compound & space group & method & E_form [eV per atom] \\
\hline
rhombohedral strontium magnesium oxide SrMg4O5 & R-3m & r²SCAN & -2.75 \\
MoSbO5 & R-3m & r2SCAN+rVV10 & -1.61 \\